Task: estimate the PW91 result for GaMnY [P4/nmm, No. 129].
Answer: density of states within about 0.2 eV of the Fermi level 0.905 states/eV per atom, spin polarisation near the Fermi level -43.75 % and largest spin moment on one atom 2.402 μB

Q: What does rev-vdW-DF2 give for TiHfGeSi$_{3}$ [C2, No. 5] (shear strain of +4.5% between the [001] and [010] directions)?
A: The density of states within about 0.2 eV of the Fermi level is 0.343 states/eV per atom, the energy relative to the unstrained cell is 7.164 meV/atom and the shear stress is 3.266 GPa.

Q: What does GGA-PBE give for Al$_{3}$NiRu [I4mm, No. 107] (biaxially strained by -1% in the (110) plane)?
A: The density of states within about 0.2 eV of the Fermi level is 0.317 states/eV per atom, the energy relative to the unstrained cell is 2.899 meV/atom and the mean in-plane stress, positive in tension is -3.381 GPa.

Q: What does rev-vdW-DF2 give for TiSeTe [P-6m2] (on the lattice of MoSeTe)?
A: The density of states within about 0.2 eV of the Fermi level is 0.711 states/eV per atom.